Computed values

Calculations on GePdSb [Pbca, No. 61] (face: (0 1 0)) with RPBE (remark: on (010)) yield a DFT-RPBE potential of zero charge (pzc) of -0.36 V and an electrochemical double layer capacitance per unit area at the RPBE level of 15.3 μF/cm².

With RPBE, we obtain for CoSn-type PtTl (face: (1 1 0)) (remark: on (11−20)) a DFT-RPBE potential of zero charge (pzc) of -1.13 V and an electrochemical double layer capacitance per unit area at the RPBE level of 17.8 μF/cm².

Calculations on BiIn2Te [P-3m1, No. 164] with RPBE (remark: on (0001)) yield a DFT-RPBE potential of zero charge (pzc) of -0.46 V and an electrochemical double layer capacitance per unit area at the RPBE level of 8.7 μF/cm².

Calculations on MoPt2 [Immm] (face: (0 0 1)) with RPBE (remark: on (001)) yield a DFT-RPBE potential of zero charge (pzc) of 0.58 V and an electrochemical double layer capacitance per unit area at the RPBE level of 15.2 μF/cm².

With RPBE, we obtain for Sb3Se4 [R-3m, No. 166] (face: (0 0 1)) (remark: on (0001)) a DFT-RPBE potential of zero charge (pzc) of -0.37 V and an electrochemical double layer capacitance per unit area at the RPBE level of 12.5 μF/cm².

Calculations on BaCu3Ni2 [P6/mmm, No. 191] with RPBE (remark: on (11−21)) yield a DFT-RPBE potential of zero charge (pzc) of -1.98 V and an electrochemical double layer capacitance per unit area at the RPBE level of 15.3 μF/cm².

Calculations on Ag2PdSe [Cmcm, No. 63] (face: (1 1 0)) with RPBE (remark: on (110)) yield a DFT-RPBE potential of zero charge (pzc) of -0.58 V and an electrochemical double layer capacitance per unit area at the RPBE level of 12.4 μF/cm².

Calculations on Cd2InNi [P6_3/mmc, No. 194] (face: (1 0 2)) with RPBE (remark: on (10−12)) yield a DFT-RPBE potential of zero charge (pzc) of -0.89 V and an electrochemical double layer capacitance per unit area at the RPBE level of 17.8 μF/cm².